DFT results

HSE06 run on trigonal LiNbO3, yttrium at the niobium position finished: d_min(Y–O), q = +4 = 2.09 Å, off-centre displacement of the Y atom at charge +4 = 0.33 Å, d_min(Y–O), q = +2 = 2.11 Å, off-centre displacement of the Y atom at charge +2 = 0.25 Å, d_min(Y–O), q = -2 = 2.15 Å, off-centre displacement of the Y atom at charge -2 = 0.04 Å
HSE06 run on B-Nb2O5 (No. 15), yttrium at the niobium position finished: d_min(Y–O), q = 0 = 2.15 Å, off-centre displacement of the Y atom at charge 0 = 0.06 Å, d_min(Y–O), q = -2 = 2.11 Å, off-centre displacement of the Y atom at charge -2 = 0.08 Å
HSE06 run on cubic SrTiO3, yttrium at the titanium position finished: d_min(Y–O), q = 0 = 2.13 Å, off-centre displacement of the Y atom at charge 0 = 0.06 Å, d_min(Y–O), q = -1 = 2.14 Å, off-centre displacement of the Y atom at charge -1 = 0.01 Å
HSE06 run on tetragonal HfO2, yttrium at the hafnium position (remark: this charge state isn't settled) finished: d_min(Y–O), q = +1 = 2.17 Å, off-centre displacement of the Y atom at charge +1 = 0.08 Å, d_min(Y–O), q = -1 = 2.22 Å, off-centre displacement of the Y atom at charge -1 = 0.01 Å
r2SCAN run on WO3 (No. 14), yttrium at the tungsten position (remark: this charge state isn't settled) finished: d_min(Y–O), q = -1 = 2.11 Å, off-centre displacement of the Y atom at charge -1 = 0.17 Å, d_min(Y–O), q = -3 = 2.13 Å, off-centre displacement of the Y atom at charge -3 = 0.07 Å
DD-RSH-CAM run on C-type Sc2O3, yttrium at the scandium position, Wyckoff position 24d, coordinated by 6 O at an average distance of 2.12 Å (remark: this charge state isn't settled) finished: d_min(Y–O), q = +2 = 2.15 Å, off-centre displacement of the Y atom at charge +2 = 0.17 Å, d_min(Y–O), q = +1 = 2.16 Å, off-centre displacement of the Y atom at charge +1 = 0.02 Å, d_min(Y–O), q = 0 = 2.18 Å, off-centre displacement of the Y atom at charge 0 = 0.03 Å
r2SCAN run on alpha-Al2O3 (No. 167), yttrium at the aluminum position finished: d_min(Y–O), q = +1 = 2.06 Å, off-centre displacement of the Y atom at charge +1 = 0.36 Å, d_min(Y–O), q = 0 = 2.06 Å, off-centre displacement of the Y atom at charge 0 = 0.32 Å
DD-RSH-CAM run on zircon (ZrSiO4), yttrium at the zirconium position finished: d_min(Y–O), q = +1 = 2.14 Å, off-centre displacement of the Y atom at charge +1 = 0.22 Å, d_min(Y–O), q = 0 = 2.16 Å, off-centre displacement of the Y atom at charge 0 = 0.11 Å, d_min(Y–O), q = -1 = 2.24 Å, off-centre displacement of the Y atom at charge -1 = 0.00 Å
HSE06 run on c-In2O3, yttrium at the indium position, Wyckoff position 24d, coordinated by 6 O at an average distance of 2.19 Å (remark: this charge state isn't settled) finished: d_min(Y–O), q = +2 = 2.18 Å, off-centre displacement of the Y atom at charge +2 = 0.20 Å, d_min(Y–O), q = 0 = 2.19 Å, off-centre displacement of the Y atom at charge 0 = 0.01 Å
r2SCAN run on wurtzite BeO (P63mc), Y on Be's site finished: d_min(Y–O), q = +1 = 2.03 Å, off-centre displacement of the Y atom at charge +1 = 0.05 Å, d_min(Y–O), q = 0 = 2.06 Å, off-centre displacement of the Y atom at charge 0 = 0.16 Å, d_min(Y–O), q = -1 = 2.04 Å, off-centre displacement of the Y atom at charge -1 = 0.33 Å
r2SCAN run on LiNbO3-type LiTaO3, yttrium at the tantalum position finished: d_min(Y–O), q = +2 = 2.10 Å, off-centre displacement of the Y atom at charge +2 = 0.09 Å, d_min(Y–O), q = -1 = 2.13 Å, off-centre displacement of the Y atom at charge -1 = 0.03 Å, d_min(Y–O), q = -2 = 2.15 Å, off-centre displacement of the Y atom at charge -2 = 0.05 Å
r2SCAN run on MgO, yttrium at the magnesium position finished: d_min(Y–O), q = +1 = 2.20 Å, off-centre displacement of the Y atom at charge +1 = 0.00 Å, d_min(Y–O), q = 0 = 2.21 Å, off-centre displacement of the Y atom at charge 0 = 0.00 Å
DD-RSH-CAM run on HfZrO4 (P21), Y on Hf's site, an ordered alloy finished: d_min(Y–O), q = +1 = 2.11 Å, off-centre displacement of the Y atom at charge +1 = 0.25 Å, d_min(Y–O), q = -1 = 2.15 Å, off-centre displacement of the Y atom at charge -1 = 0.06 Å
r2SCAN run on orthorhombic PbZrO3, yttrium at the zirconium position (remark: this charge state isn't settled) finished: d_min(Y–O), q = +1 = 2.18 Å, off-centre displacement of the Y atom at charge +1 = 0.05 Å
HSE06 run on monoclinic Ga2O3, yttrium at the gallium position, Wyckoff letter i, multiplicity 4, bonded to 6 O, mean bond length 2.00 Å (remark: this charge state isn't settled) finished: d_min(Y–O), q = +1 = 2.13 Å, off-centre displacement of the Y atom at charge +1 = 0.18 Å, d_min(Y–O), q = 0 = 2.14 Å, off-centre displacement of the Y atom at charge 0 = 0.14 Å
DD-RSH-CAM run on HfSiO4 (I41/amd), Y on Si's site (remark: this charge state isn't settled) finished: d_min(Y–O), q = -1 = 1.99 Å, off-centre displacement of the Y atom at charge -1 = 0.01 Å
HSE06 run on tetragonal perovskite BaTiO3, yttrium at the barium position (remark: the perfect host is probably unstable at 0 K) finished: d_min(Y–O), q = +1 = 2.26 Å, off-centre displacement of the Y atom at charge +1 = 0.58 Å, d_min(Y–O), q = 0 = 2.25 Å, off-centre displacement of the Y atom at charge 0 = 0.57 Å